{"compound": "4H-SiC", "system": "complex of a S substitutional on C and a vacancy on the Si sublattice, 4H polytype, charge 0, spin 1, on the hexagonal site of C and the hexagonal site of Si, about Cs symmetry, nucleus: C with 3 Si at 1.82 Å, 3.33 Å from the atom with the most spin", "method": "r²SCAN on HSE06 geometries", "local spin population from Voronoi analysis [electrons]": 0.440}
{"compound": "monoclinic HfO2", "space_group": "P21/c", "system": "Ca on Hf's site next to interstitial Li, charge 0, spin 1/2, about C1 symmetry, nucleus: Hf with 7 O at 2.05 to 2.24 Å, 2.12 Å from the atom with the most spin", "method": "DD-PBE0 on HSE06 geometries", "remark": "this charge is never the stable one", "local spin population from Voronoi analysis [electrons]": -0.006}
{"compound": "zinc blende GaP", "system": "complex of a Zn substitutional on Ga and a Zn substitutional on Ga, charge -1, spin 1/2, about C2v symmetry, nucleus: P with 3 Ga at 2.34 to 2.36 Å and 1 Zn at 2.39 Å, 3.82 Å from the atom with the most spin, mean of 2 alike", "method": "PBEsol on HSE06 geometries", "remark": "probably depends on the cell's size", "local spin population from Voronoi analysis [electrons]": 0.068}
{"compound": "hexagonal La2O3", "space_group": "P-3m1", "system": "Y on La's site next to Y on La's site, charge -1, spin 1/2, about C1 symmetry, nucleus: La with 7 O at 2.31 to 2.77 Å, 6.65 Å from the atom with the most spin", "method": "HSE06", "remark": "the defect's images may have set the spin's place", "local spin population from Voronoi analysis [electrons]": 0.005, "d-orbital spin population in the atom's PAW sphere [electrons]": 0.003, "atomic f spin population ρf (PAW sphere) [electrons]": 0.002}